Simulation summary

Compound  Symmetry  Method  Theoretical density [g/cm3]  Decomposition energy (negative if stable) [meV atom⁻¹]
CsFeMoF6  C2  r2SCAN+U  3.28  139